Computed values

When Zr4P2Se3S (Pm) is calculated with HSE03+SOC, the electronic density of states near the Fermi level (within about 0.4 eV) is 0.278 states/eV per atom.
We ran SCAN+rVV10 on B6C (R-3m) and found that its electronic density of states near the Fermi level (within about 0.4 eV) is 0.145 states/eV per atom.
When IrRu<sub>3</sub> (P6<sub>3</sub>/mmc) is calculated with revTPSS, the electronic density of states near the Fermi level (within about 0.4 eV) is 0.851 states/eV per atom.
We ran DFT (PBEsol) on Ti<sub>2</sub>IrPtGe<sub>2</sub> (P-4m2) and found that its electronic density of states near the Fermi level (within about 0.4 eV) is 0.898 states/eV per atom and its mixing enthalpy with respect to F-43m TiPtGe and F-43m TiIrGe is -0.786 meV/atom.
We ran hybrid DFT (HSE06) on CuPdAu<sub>7</sub> (P312) and found that its electronic density of states near the Fermi level (within about 0.4 eV) is 0.243 states/eV per atom, its highest zone-center phonon frequency of the computed cell is 164.8 cm⁻¹ and its mixing enthalpy with respect to P-31m Pd<sub>2</sub>Au<sub>7</sub> and P-31m Cu<sub>2</sub>Au<sub>7</sub> is -10.66 meV/atom.
When Zr<sub>3</sub>Si (Pm-3n) is calculated with MS-B86bl, the electronic density of states near the Fermi level (within about 0.4 eV) is 1.180 states/eV per atom.
We ran OFR2 on Zr<sub>4</sub>CN (Cmmm) and found that its electronic density of states near the Fermi level (within about 0.4 eV) is 0.595 states/eV per atom.
We ran rMS-RPBEl on GeSi<sub>5</sub>C<sub>5</sub>Sn (P3m1) (at 20 GPa) and found that its electronic density of states near the Fermi level (within about 0.4 eV) is 0.117 states/eV per atom.
We ran r²SCAN+D3(BJ) on CoRh<sub>3</sub>O<sub>8</sub> (R-3m) and found that its electronic density of states near the Fermi level (within about 0.4 eV) is 0.702 states/eV per atom, its spin polarisation near the Fermi level is -27.07 %, its highest zone-center phonon frequency of the computed cell is 554.5 cm⁻¹ and its highest spin magnetic moment among all atomic sites is 0.499 μB.
When Hf<sub>3</sub>ScN (Cmcm) is calculated with DFT (PBEsol), the electronic density of states near the Fermi level (within about 0.4 eV) is 0.655 states/eV per atom and the highest zone-center phonon frequency of the computed cell is 600.4 cm⁻¹.
We ran hybrid DFT (HSE06) on Sc10CuAu (I4/mmm) and found that its electronic density of states near the Fermi level (within about 0.4 eV) is 0.746 states/eV per atom, its spin polarisation near the Fermi level is 22.22 % and its highest spin magnetic moment among all atomic sites is 0.836 μB.
We ran hybrid DFT (HSE06) on Sc3CoNi2 (P4/mmm) and found that its electronic density of states near the Fermi level (within about 0.4 eV) is 0.394 states/eV per atom, its spin polarisation near the Fermi level is 35.40 % and its highest spin magnetic moment among all atomic sites is 1.569 μB.
When AgNiO<sub>2</sub> (C2/m) is calculated with hybrid DFT (HSE06), the electronic density of states near the Fermi level (within about 0.4 eV) is 0.417 states/eV per atom.
When Y<sub>10</sub>PN (P2/m) (+1% biaxial strain in the (001) plane) is calculated with DFT (PBEsol), the electronic density of states near the Fermi level (within about 0.4 eV) is 1.234 states/eV per atom, the strain energy is 2.069 meV/atom and the average in-plane normal stress (+ tensile, − compressive) is 1.153 GPa.
We ran HSEsol on YGe (P2<sub>1</sub>/m) and found that its electronic density of states near the Fermi level (within about 0.4 eV) is 0.396 states/eV per atom and its highest zone-center phonon frequency of the computed cell is 217.9 cm⁻¹.
When Hf<sub>3</sub>Pd<sub>3</sub>Cu<sub>2</sub>AuIn<sub>3</sub> (Imm2) is calculated with DFT (PBEsol), the electronic density of states near the Fermi level (within about 0.4 eV) is 0.407 states/eV per atom, the highest zone-center phonon frequency of the computed cell is 174.5 cm⁻¹ and the mixing enthalpy with respect to F-43m HfPdCuIn and F-43m HfPdAuIn is 5.722 meV/atom.